Calculated properties

formula  case  method  remark  result
Ge(111) with a monolayer of H (one on each outermost Ge atom)  etch step (*Ge)SiH3 + HF(g) → *GeH + SiH3F(g) (HF breaking the last Si-Ge back bond), 1.25 nm² slab model  transition-state theory on HSE06-D3(BJ)//r2SCAN+rVV10  r2SCAN+rVV10 missed its lab check on barriers  log10 of the elementary-step rate per free surface site in s⁻¹ from the gas at p = 1 Torr and T = 25 °C -20.9; log10 of the elementary-step rate per free surface site in s⁻¹ from the gas at p = 1 Torr and T = 250 °C -10.9; log10 of the elementary-step rate per free surface site in s⁻¹ from the gas at p = 1 Torr and T = 600 °C -5.4; common logarithm of the rate coefficient in s⁻¹ for crossing the barrier from the adsorbed state at 25 °C -13.0
6-coordinate surface site on α-AlF$_{3}$(01$\bar{1}$2)  ligand transfer F* + NbCl5 → Cl* + NbFCl4, which hands Cl to a top Al atom (originally bonded to 6 F), A = 1.92 nm² per surface cell  transition-state theory on rev-vdW-DF2//r2SCAN+rVV10  r2SCAN+rVV10 missed its lab check on barriers; a higher saddle may lie on the way; a lower path may exist; the products lie above the transition state  log10 of the gas-surface reaction rate per open site in s⁻¹ at 1 Torr and 350 °C, gas phase as the initial state 1.4; log10 of the unimolecular rate constant in s⁻¹ at 150 °C, adsorbed state to transition state -1.2; log10 of the unimolecular rate constant in s⁻¹ at 250 °C, adsorbed state to transition state 1.5; log10 of the unimolecular rate constant in s⁻¹ at 350 °C, adsorbed state to transition state 3.3
β-Si$_{3}$N$_{4}$(10$\bar{1}$0) with surface group densities of 4.5 nm⁻² for NH$_{2}$ and 4.5 nm⁻² for NH  etch step (*N)3Si(OH) + H2O(g) → (*N)2Si(OH)2 + *NH (H2O breaking the Si-N back bond, with a neighbouring group of the surface as the proton's relay), 1.32 nm² slab model  transition-state theory on r2SCAN+rVV10  this method missed its lab check on barriers  log10 of the elementary-step rate per free surface site in s⁻¹ from the gas at p = 1 Torr and T = 25 °C -34.2; log10 of the elementary-step rate per free surface site in s⁻¹ from the gas at p = 1 Torr and T = 250 °C -18.9; log10 of the elementary-step rate per free surface site in s⁻¹ from the gas at p = 1 Torr and T = 600 °C -10.6; common logarithm of the rate coefficient in s⁻¹ for crossing the barrier from the adsorbed state at 25 °C -33.4; common logarithm of the rate coefficient in s⁻¹ for crossing the barrier from the adsorbed state at 250 °C -14.0; common logarithm of the rate coefficient in s⁻¹ for crossing the barrier from the adsorbed state at 600 °C -3.8
a-SiO$_{2}$ slab with a surface OH concentration of 4.1 per nm²  reaction O-H* + Si2Cl6 → O-SiCl3* + SiHCl3 (first ligand exchange; SiCl3 = trichlorosilyl), lateral cell size 1.45 nm²  transition-state theory on RPBE//r2SCAN+rVV10  r2SCAN+rVV10 missed its lab check on barriers; a lower path may exist; one patch of a glass that a learned potential made  common logarithm of the reaction rate in s⁻¹ per open site under 1 Torr of reactant gas at 100 °C -28.1; common logarithm of the reaction rate in s⁻¹ per open site under 1 Torr of reactant gas at 200 °C -22.3; common logarithm of the reaction rate in s⁻¹ per open site under 1 Torr of reactant gas at 300 °C -18.4; common logarithm of the reaction rate in s⁻¹ per open site under 1 Torr of reactant gas at 400 °C -15.7
otherwise H-terminated diamond (110) surface  reaction H(g) + CH3* → CH2* + H2(g) (abstraction by a radical) at a surface C atom, neighbouring C capped by H, 1.07 nm² simulation cell  transition-state theory on rev-vdW-DF2//r2SCAN+rVV10  r2SCAN+rVV10 missed its lab check on barriers  common logarithm of the barrier-crossing frequency per free site, in s⁻¹, from the gas at 1 Torr and 900 °C 5.4; common logarithm of the barrier-crossing frequency per free site, in s⁻¹, from the gas at 1 Torr and 1100 °C 5.3
β-ZrF4(-111)  ligand transfer F* + AlCl(CH3)2 → Cl* + AlF(CH3)2, which hands Cl to a top Zr atom (originally bonded to 6 F), 1.80 nm² cell  transition-state theory on ωB97M-V//r2SCAN+rVV10  r2SCAN+rVV10 missed its lab check on barriers; a barrierless path may exist; a higher saddle may lie on the way; a lower path may exist; the products lie above the transition state  log10 of the gas-surface reaction rate per open site in s⁻¹ at 1 Torr and 350 °C, gas phase as the initial state 4.4; log10 of the unimolecular rate constant in s⁻¹ at 150 °C, adsorbed state to transition state 4.4; log10 of the unimolecular rate constant in s⁻¹ at 250 °C, adsorbed state to transition state 6.1; log10 of the unimolecular rate constant in s⁻¹ at 350 °C, adsorbed state to transition state 7.3
H-covered Si(111)  reaction GeCl2(g) + H* → GeHCl2* (insertion in a surface bond) at a surface Si atom, lateral cell area of 1.15 nm²  transition-state theory on ωB97M-V//r2SCAN+rVV10 with a CCSD(T) cluster correction  not checked against measurements  common logarithm of the barrier-crossing frequency per free site, in s⁻¹, from the gas at 1 Torr and 400 °C -5.0; common logarithm of the barrier-crossing frequency per free site, in s⁻¹, from the gas at 1 Torr and 600 °C -3.5; common logarithm of the barrier-crossing frequency per free site, in s⁻¹, from the gas at 1 Torr and 800 °C -2.5; common logarithm of the barrier-crossing frequency per free site, in s⁻¹, from the gas at 1 Torr and 1000 °C -1.8; log10 of the rate coefficient in s⁻¹ for crossing the barrier out of the adsorbed state at 400 °C 3.7; log10 of the rate coefficient in s⁻¹ for crossing the barrier out of the adsorbed state at 600 °C 5.6
otherwise H-passivated 4H-SiC(0001) surface with bilayer-high steps  reaction CH3Cl(g) → CH3* + Cl* (dissociative adsorption) at two neighbouring atoms of a step's edge (bare C and bare C), lateral cell area of 2.62 nm²  transition-state theory on r2SCAN+rVV10  this method missed its lab check on barriers; a higher saddle may lie on the way; a spin crossing wasn't calculated  common logarithm of the barrier-crossing frequency per free site, in s⁻¹, from the gas at 1 Torr and 1100 °C -1.3; common logarithm of the barrier-crossing frequency per free site, in s⁻¹, from the gas at 1 Torr and 1350 °C -0.5; common logarithm of the barrier-crossing frequency per free site, in s⁻¹, from the gas at 1 Torr and 1600 °C 0.0
GaN (10$\bar{1}$0) surface, otherwise clean  reaction NH3(g) + C2H5* → NH2* + C2H6(g) (exchange with a surface group; the molecule's H atom bonds to the surface group's C atom, and the rest of the molecule stays on the surface) at a surface Ga atom, neighbouring N capped by H, 1.32 nm² simulation cell  transition-state theory on RPBE//r2SCAN+rVV10  not checked against measurements  common logarithm of the barrier-crossing frequency per free site, in s⁻¹, from the gas at 1 Torr and 700 °C -0.4; common logarithm of the barrier-crossing frequency per free site, in s⁻¹, from the gas at 1 Torr and 900 °C 0.1; common logarithm of the barrier-crossing frequency per free site, in s⁻¹, from the gas at 1 Torr and 1100 °C 0.5; log10 of the rate coefficient in s⁻¹ for crossing the barrier out of the adsorbed state at 700 °C 6.1; log10 of the rate coefficient in s⁻¹ for crossing the barrier out of the adsorbed state at 900 °C 7.4; log10 of the rate coefficient in s⁻¹ for crossing the barrier out of the adsorbed state at 1100 °C 8.3
(2×1)-reconstructed Si$_{0.5}$Ge$_{0.5}$(100) surface with each dimer atom terminated by one hydrogen atom  etch step Cl2(g) → Cl (on a further Ge) + Cl (on a further Si), with the surface's Ge-Si parted (the first reaction of Cl2 near the Si-Ge dimer bond of (*GeH)(*Si)2SiH), at a site with one Si that starts bonded to H at 1.49, Si at 2.35, Si at 2.36 and Ge at 2.46 Å, 1.22 nm² cell  transition-state theory on rev-vdW-DF2//r2SCAN+rVV10  r2SCAN+rVV10 missed its lab check on barriers; a lower path may exist; another bond may react more easily; one random arrangement of the alloy  log10 of the elementary-step rate per free surface site in s⁻¹ from the gas at p = 1 Torr and T = 25 °C 3.5; log10 of the elementary-step rate per free surface site in s⁻¹ from the gas at p = 1 Torr and T = 250 °C 3.0; log10 of the elementary-step rate per free surface site in s⁻¹ from the gas at p = 1 Torr and T = 600 °C 2.8; common logarithm of the rate coefficient in s⁻¹ for crossing the barrier from the adsorbed state at 25 °C 9.3; common logarithm of the rate coefficient in s⁻¹ for crossing the barrier from the adsorbed state at 250 °C 10.3; common logarithm of the rate coefficient in s⁻¹ for crossing the barrier from the adsorbed state at 600 °C 10.9
NiCl2(10-14)  ligand transfer Cl* + CH3COOH → CH3COO* + HCl, which hands CH3COO to a top Ni atom (originally bonded to 5 Cl), 1.44 nm² cell  transition-state theory on rev-vdW-DF2//r2SCAN+rVV10  r2SCAN+rVV10 missed its lab check on barriers; the products lie above the transition state  log10 of the gas-surface reaction rate per open site in s⁻¹ at 1 Torr and 150 °C, gas phase as the initial state -2.8; log10 of the gas-surface reaction rate per open site in s⁻¹ at 1 Torr and 250 °C, gas phase as the initial state -2.2; log10 of the gas-surface reaction rate per open site in s⁻¹ at 1 Torr and 350 °C, gas phase as the initial state -1.7; log10 of the unimolecular rate constant in s⁻¹ at 150 °C, adsorbed state to transition state -0.3; log10 of the unimolecular rate constant in s⁻¹ at 250 °C, adsorbed state to transition state 2.2; log10 of the unimolecular rate constant in s⁻¹ at 350 °C, adsorbed state to transition state 4.0
bare Cu(100)  reaction NH3 → NH2* + H* (dissociative adsorption), 1.01 nm² cell  transition-state theory on r2SCAN+rVV10  this method missed its lab check on barriers  common logarithm of the barrier-crossing frequency per free site, in s⁻¹, from the gas at 1 Torr and 200 °C -2.0; common logarithm of the barrier-crossing frequency per free site, in s⁻¹, from the gas at 1 Torr and 300 °C -1.2; common logarithm of the barrier-crossing frequency per free site, in s⁻¹, from the gas at 1 Torr and 400 °C -0.6; log10 of the rate coefficient in s⁻¹ for crossing the barrier out of the adsorbed state at 100 °C -4.2; log10 of the rate coefficient in s⁻¹ for crossing the barrier out of the adsorbed state at 200 °C -0.8; log10 of the rate coefficient in s⁻¹ for crossing the barrier out of the adsorbed state at 300 °C 1.4
clean InP(110) surface  etch step HF(g) → F (on 1 In) + H (on 1 P) (HF splitting its H-F bond, starting over In and P), 1.47 nm² slab model  transition-state theory on RPBE//r2SCAN+rVV10  not checked against measurements  log10 of the elementary-step rate per free surface site in s⁻¹ from the gas at p = 1 Torr and T = 600 °C 3.7; common logarithm of the rate coefficient in s⁻¹ for crossing the barrier from the adsorbed state at 25 °C 9.8; common logarithm of the rate coefficient in s⁻¹ for crossing the barrier from the adsorbed state at 250 °C 10.8; common logarithm of the rate coefficient in s⁻¹ for crossing the barrier from the adsorbed state at 600 °C 11.4
α-Al$_{2}$O$_{3}$(0001) hydroxylated to 15.3 bridging OH/nm²  reaction O-InMe2* + H2O → O-InMe(OH)* + CH4 (co-reactant's ligand exchange; following O-H* + InMe3 → O-InMe2* + CH4; the grafted In is bonded to one O and one OH of the surface), lateral cell size 1.37 nm²  transition-state theory on rev-vdW-DF2//r2SCAN+rVV10  r2SCAN+rVV10 missed its lab check on barriers  common logarithm of the reaction rate in s⁻¹ per open site under 1 Torr of reactant gas at 100 °C -0.6; common logarithm of the reaction rate in s⁻¹ per open site under 1 Torr of reactant gas at 200 °C 0.1; common logarithm of the reaction rate in s⁻¹ per open site under 1 Torr of reactant gas at 300 °C 0.6; common logarithm of the reaction rate in s⁻¹ per open site under 1 Torr of reactant gas at 400 °C 0.9; common logarithm of the rate coefficient in s⁻¹ for reaction from the adsorbed state at T = 100 °C 1.4; common logarithm of the rate coefficient in s⁻¹ for reaction from the adsorbed state at T = 200 °C 3.9
bare Al(111)  reaction N2H4 → NHNH2* + H* (dissociative adsorption), 1.10 nm² cell  transition-state theory on rev-vdW-DF2//r2SCAN+rVV10  r2SCAN+rVV10 missed its lab check on barriers  common logarithm of the barrier-crossing frequency per free site, in s⁻¹, from the gas at 1 Torr and 100 °C 2.6; common logarithm of the barrier-crossing frequency per free site, in s⁻¹, from the gas at 1 Torr and 200 °C 2.3; common logarithm of the barrier-crossing frequency per free site, in s⁻¹, from the gas at 1 Torr and 300 °C 2.1; common logarithm of the barrier-crossing frequency per free site, in s⁻¹, from the gas at 1 Torr and 400 °C 2.1; log10 of the rate coefficient in s⁻¹ for crossing the barrier out of the adsorbed state at 100 °C 2.8; log10 of the rate coefficient in s⁻¹ for crossing the barrier out of the adsorbed state at 200 °C 4.7
clean Au(111)  reaction N2H4 → NH2* + NH2* (dissociative adsorption), lateral cell area of 1.16 nm²  transition-state theory on r2SCAN+rVV10  this method missed its lab check on barriers  common logarithm of the barrier-crossing frequency per free site, in s⁻¹, from the gas at 1 Torr and 200 °C -3.2; common logarithm of the barrier-crossing frequency per free site, in s⁻¹, from the gas at 1 Torr and 300 °C -2.2; common logarithm of the barrier-crossing frequency per free site, in s⁻¹, from the gas at 1 Torr and 400 °C -1.5; log10 of the rate coefficient in s⁻¹ for crossing the barrier out of the adsorbed state at 100 °C -4.9; log10 of the rate coefficient in s⁻¹ for crossing the barrier out of the adsorbed state at 200 °C -1.2; log10 of the rate coefficient in s⁻¹ for crossing the barrier out of the adsorbed state at 300 °C 1.2